| crystal | symmetry | theory | heat of formation [eV atom⁻¹] |
|---|---|---|---|
| Ba2OsO5 | P4/mmm, #123 | r²SCAN | -2.21 |
| Cs2RbTaS4 | P212121, #19 | HSE06 | -1.43 |